Within r2SCAN+D3(BJ), SnSeTe (space group P21/m) is found to have a mean bond length between the Sn site and its 6 nearest neighbours of 2.948 Å.
Within HSE, BaMoH6 (space group R-3m) is found to have a magnetization M of 0.31 μ_B/atom.
ordered Hf0.5Zr0.5VCN (space group C2/m) was studied in r²SCAN, where its magnetization M equals 0.34 μ_B/atom.
C5N4 (space group R3c) was studied in HSE12, where its strong-absorption edge at α = 10 × 10⁴ cm⁻¹ equals 8.396 eV, its reflectance at 589 nm equals 5.964 %, its refractive index at a wavelength of 589 nm equals 1.646, its k (589 nm) equals 0.000, its refractive index at a wavelength of 193 nm equals 1.880 and its k (193 nm) equals 0.000.